Simulation summary

freestanding (111)-oriented HfO2 thin film 6 cation layers thick, cut from the ferroelectric orthorhombic Pca2_1 phase, polar axis c, with 1 × (OH⁻ added on the positive face and H⁺ added on the negative face), doped with 2 La for Hf and 1 O vacancy per 45 Å² cell, dopants in the outermost cation layer at the polarization's negative face
functional: r2SCAN+rVV10
remark: not checked against measurements; includes a lasting rearrangement of the host
mean effective coordination number of La: 6.35
mean bond length of La: 2.420 Å
mean Bader charge of La: 2.16 e
shortest distance from La to La: 3.66 Å
shortest distance from La to O vacancy: 3.67 Å
mean change in the bond vectors far from the dopants: 0.01 Å